First-principles data

According to DFT-PBEsol, TaNiAl2 (P4/mmm) has a density of states within about 0.2 eV of the Fermi energy of 0.455 states/eV per atom, a mean Fermi speed of 4.357 10⁵ m/s, a shear modulus (VRH average) of 86.80 GPa, a Hill-averaged Young's modulus of 222.6 GPa, a single-crystal elastic constant C11 of 298.9 GPa and a single-crystal elastic constant C12 of 92.52 GPa.

At the optB88-vdW level, Hf6Zr2N (Fm-3m) shows a density of states within about 0.2 eV of the Fermi energy of 1.062 states/eV per atom.

According to DFT-PBEsol, the rhombohedral Ag1 Au4 Ga2 La1 (11$\bar{2}$0) surface (R$\bar{3}$m) (11.1 Å slab) (remark: doubtful) has a density of states within about 0.2 eV of the Fermi energy of 0.435 states/eV per atom.

At the rev-vdW-DF2 level, the trigonal Al1 La1 Si2 (11$\bar{2}$0) surface (P$\bar{3}$m1) (6.2 Å slab) (remark: doubtful) shows a density of states within about 0.2 eV of the Fermi energy of 0.279 states/eV per atom.

At the DFT-PBEsol level, the trigonal Al1 La3 Pd6 Zn2 (10$\bar{1}$0) surface (P$\bar{3}$m1) (14.7 Å slab) shows a density of states within about 0.2 eV of the Fermi energy of 0.555 states/eV per atom.

According to DFT-PBEsol, the monoclinic Pd8 Sb1 Se2 (100) surface (C2/m) (20.9 Å slab) has a density of states within about 0.2 eV of the Fermi energy of 0.481 states/eV per atom.

At the rVV10 level, orthorhombic Cl2 O1 Os1 (Immm) shows a density of states within about 0.2 eV of the Fermi energy of 0.235 states/eV per atom and a mean Fermi speed of 7.679 10⁵ m/s.

At the rev-vdW-DF2 level, tetragonal Hf2 Sn1 (I4/mmm) shows a density of states within about 0.2 eV of the Fermi energy of 0.514 states/eV per atom and a mean Fermi speed of 3.314 10⁵ m/s.

At the HISS level, the (100) surface of BaCuCrAs2 (I-4m2) (6.1 Å film) shows a density of states within about 0.2 eV of the Fermi energy of 0.202 states/eV per atom and a largest local magnetic moment (spin contribution) of 3.523 μB.

At the OFR2 level, Au4Ag4Sn (I4/mmm) (remark: doubtful) shows a density of states within about 0.2 eV of the Fermi energy of 0.244 states/eV per atom.

At the hybrid DFT (HSE06) level, the (10-10) surface of La2PtAs2 (P63/mmc) (15.0 Å film) shows a density of states within about 0.2 eV of the Fermi energy of 0.161 states/eV per atom.

At the hybrid DFT (HSE06) level, the rhombohedral Sc2 Si1 Te1 (10$\bar{1}$0) surface (R$\bar{3}$m) (5.7 Å slab) shows a density of states within about 0.2 eV of the Fermi energy of 0.609 states/eV per atom.

At the optB86b-vdW level, the tetragonal Ir2 Rh1 (001) surface (I4$_1$/amd) (22.9 Å slab) shows a density of states within about 0.2 eV of the Fermi energy of 1.134 states/eV per atom.

According to rev-vdW-DF2, the cubic B12 Lu1 (001) surface (Fm$\bar{3}$m) (3.7 Å slab) has a density of states within about 0.2 eV of the Fermi energy of 0.345 states/eV per atom.

According to DFT-PBEsol, the (11-20) surface of CoCu3Al6 (P3m1) (8.1 Å film) has a density of states within about 0.2 eV of the Fermi energy of 0.341 states/eV per atom.

At the r2SCAN+SOC level, the hexagonal Ir3 Ti1 (10$\bar{1}$1) surface (P6$_3$/mmc) (9.6 Å slab) shows a density of states within about 0.2 eV of the Fermi energy of 0.771 states/eV per atom.